Computed values

Cd2Zn3Al in R-3m, on the lattice of Mg2Zn3Al | GGA-PBEsol | ρ0 × λ (∥ c) 7.653 10⁻¹⁶ Ω m²
LaIrGe2Si in I4mm | r²SCAN | ρ0 × λ (∥ c) 15.66 10⁻¹⁶ Ω m²